Computed values

Compound	Functional	Remark	Static dielectric constant ε0
melt-quenched amorphous Ti₀.₆₁Pb₀.₃₉Ox	r2SCAN	a learned potential made the glass	27.7